DFT results

When Ca₆BiO₈ (calcium bismuth oxide) in Fm3̄m, no. 225 is calculated with DFT-r2SCAN, the number of 6s electrons per bismuth atom in filled states is 1.4, the centre of gravity of the occupied Bi 6s states with respect to the Fermi energy is -9.69 eV, the number of 6p electrons per bismuth atom in filled states is 1.4, the centre of gravity of the occupied Bi 6p states with respect to the Fermi energy is -5.21 eV, the number of 2p electrons per oxygen atom in filled states is 5.3 and the centre of gravity of the occupied O 2p states with respect to the Fermi energy is -3.40 eV.
When NaVI₄ (sodium vanadium iodide) in P1̄, no. 2 is calculated with r²SCAN+U+rVV10, the hole mass mh along the layers is 0.88 m0, the mh* (DOS) is 2.0 m0, the 300 K effective density of valence-band states NV is 7.1e+19 per cm³, the energy offset ΔE to the next same-spin valence band is 0.07 eV and the energy offset to the valence-band maximum of the other spin channel is 0.08 eV.
We ran r²SCAN shifted to the HSE06 gap on BaZnAsF in P4/nmm, no. 129 and found that its n⊥c (λ = 589 nm) is 3.12 and its c-axis refractive index at 589 nm is 2.68.
We ran r²SCAN+rVV10 on C₆H₄Cu₂N₂S₂ in Ama2, no. 40 and found that its E_form is 0.04 eV atom⁻¹.